{"formula": "bare CoSi2(111), ending in a Si-Co-Si trilayer", "case": "In atom (bonded to 3 Cl, and to Co and Si of the surface) of intact adsorbed InCl3, coverage 0.91 per nm²", "xc": "r2SCAN+rVV10", "remark": "at best metastable, as a reacted form is lower", "minimum bond distance r_min(In–Cl) [Å]": 2.31, "largest bond length d(In–Cl) [Å]": 2.70, "bond length between adsorbate In and surface Co [Å]": 2.51, "bond length between adsorbate In and surface Si [Å]": 2.80, "height relative to the topmost heavy atom of the surface before adsorption [Å]": 2.0}